DFT-PBEsol run on GaZn₂AgTe₄ in I-42m finished: conduction-band effective mass = 0.06 m_0